DFT results

DFT-PBEsol gives Al4AgCuNi6 [#139] a polycrystalline longitudinal sound velocity of 5.734 km s⁻¹, a polycrystalline shear wave velocity of 2.652 km s⁻¹ and a ΘD (elastic) of 390.1 K.

TASK predicts that Sn-site Au in K2NiF4-type SnBa2O4 (1-in-5 replacement) has a total spin magnetic moment of the cell of 1 μB and a maximum atom-resolved spin moment of 0.403 μB.

DFT-r2SCAN predicts that the (001) surface of Zr3NbN3 [Cmcm] (11.5 Å film) has a workfunction of 3.0 eV.

DFT (LDA) gives a neutral B interstitial in Ni2IrHf5 [#69] (supercell of 32 atoms) a density of states N(E) averaged over approximately EF ± 0.4 eV of 0.917 states/eV per atom.

DFT-PBEsol predicts that Fe2HfGe [#225] has a cell length a of 5.908 Å, a theoretical density of 11.68 g/cm^3, a mean NN distance of 2.558 Å and a minimum nearest-neighbour distance of 2.558 Å.

DFT-HSE06 gives a (100) thin film of Ba2As (around 10 angstroms thick, outermost barium swapped out for calcium) a workfunction of 1.9 eV.

r2SCAN+SOC predicts that Sb-site Pb in a sheet of GeSbTe3 (1-in-8 replacement) has a density of states N(E) averaged over approximately EF ± 0.4 eV of 0.500 states/eV per atom.

DFT-PBEsol predicts that a (10-10) film of VIrGa (about 12 Å thick (on the ordered crystal's own axes), with Si for the outermost Ga) has a density of states N(E) averaged over approximately EF ± 0.2 eV of 0.756 states/eV per atom, a spin polarization near EF of 6.59 % and a maximum atom-resolved spin moment of 1.435 μB.

TASK gives Co4V3HfSi4 [#6] a calculated VBM–CBM gap of 0.0 eV.

AM05 predicts that FePdAl2 [P4/mmm] (remark: doubtful: it includes the strain energy of another functional's geometry) has a formation energy of -0.7 eV/atom.

DFT (LDA) gives CuC3NH4I [P-1] a calculated VBM–CBM gap of 0.9 eV.

TASK predicts that Cl-site O (next to 1 Mg and 2 Mn) in a sheet of MnMg2Cl6 (1-in-18 replacement) has a total spin magnetic moment of the cell of 14 μB and a maximum atom-resolved spin moment of 4.628 μB.

N12 gives Fe-site Mn in Al8Fe4Hf [#139] (dopant: Mn, 25%) a density of states N(E) averaged over approximately EF ± 0.4 eV of 0.632 states/eV per atom, a spin polarization near EF of -11.29 %, a total spin magnetic moment of the cell of 4.731 μB and a maximum atom-resolved spin moment of 1.406 μB.

DFT-r2SCAN predicts that Cu4TiGeSe6 [Cm] has a volume per atom of 22 A^3/atom.

DFT-PBEsol gives a (110) thin film of Al4CoIr5 (around 8 angstroms thick, outermost cobalt swapped out for rhodium) a workfunction of 5.1 eV.

DFT-PBEsol gives In4Cu15 [#123] a density of states N(E) averaged over approximately EF ± 0.4 eV of 0.312 states/eV per atom.

DFT-HSE06 predicts that the (010) surface of InSbTe4 [C2/m] (4.3 Å film) (remark: doubtful: this k-mesh is coarse for a metal) has a conduction band minimum below the vacuum level of 3.9 eV.

DFT-PBEsol gives a neutral O monovacancy (site 2 of 3) in NbTaK2O6 [#44] (supercell of 30 atoms) (remark: doubtful: the moment doesn't fit the electron count, so bands are partly filled on this k-mesh) a total spin magnetic moment of the cell of 0.865 μB and a maximum atom-resolved spin moment of 0.098 μB.

HSE12s gives Ru2Mg2P [#12] a density of states N(E) averaged over approximately EF ± 0.4 eV of 0.264 states/eV per atom.

DFT-HSE06 gives a (010)-oriented surface of Be2MgTe3 [#9] (18.9 Å thin film) a conduction band minimum below the vacuum level of 3.0 eV.

DFT-PBEsol predicts that a (100)-oriented surface of AlGa3Ca [#107] (13.0 Å thin film) has a density of states N(E) averaged over approximately EF ± 0.2 eV of 0.322 states/eV per atom.

BEEF-vdW gives Al-site Pb (next to 4 Co and 4 Fe) in Al4CoFe3 [#123] (1-in-16 replacement) a density of states N(E) averaged over approximately EF ± 0.4 eV of 0.927 states/eV per atom, a spin polarization near EF of -50.12 %, a total spin magnetic moment of the cell of 6.436 μB and a maximum atom-resolved spin moment of 0.737 μB.

DFT-PBEsol gives Sc4Au2CuGa [R-3m] a bulk modulus B of 105 GPa.

DFT-HSE06 predicts that a neutral Ta vacancy in TaRhCuGa [F-43m] (32-atom cell, from the pure elements) (remark: doubtful: it includes the strain energy of another functional's geometry) has a ΔEf of 0.5 eV.

DFT (LDA) predicts that Ga-site Hg in Al5GaSb6 [#146] (1-in-4 replacement) (remark: doubtful) has a substitution energy of 0.9 eV.

DFT-PBEsol predicts that GaZn7Ag3Sr3 [#1] (short dopant–dopant distance) has a density of states N(E) averaged over approximately EF ± 0.4 eV of 0.434 states/eV per atom.

DFT-PBEsol gives Nb-site Na in cubic SnNb3 (1-in-24 replacement) a density of states N(E) averaged over approximately EF ± 0.4 eV of 0.996 states/eV per atom.

DFT-PBEsol gives a neutral P-on-Al antisite defect in AlIn2P3 [#20] (24 atoms per supercell, pure elements as reference) a ΔEf of 2.9 eV.

DFT-r2SCAN predicts that a neutral Sb monovacancy in AuTi4SbN2 [#187] (supercell of 32 atoms) (remark: doubtful: the cell, or its vacuum, may be too small for this result) has an average outward breathing displacement of the defect's nearest neighbours of -0.004 Å and a max. displacement of host atoms of 0.035 Å.

DFT-HSE06 gives Y-site Hf (next to 12 Si) in PtY2Si3 [#191] (1-in-8 replacement) a density of states N(E) averaged over approximately EF ± 0.4 eV of 0.252 states/eV per atom.

DFT-HSE06 gives a (11-20)-oriented surface of Ti4C2SSe [#187] (6.4 Å thin film) a workfunction of 3.9 eV.

HSE12 gives Zn-site In (site 1 of 2) in Zn5AgAu8 [#82] (1-in-10 replacement) a density of states N(E) averaged over approximately EF ± 0.4 eV of 0.224 states/eV per atom.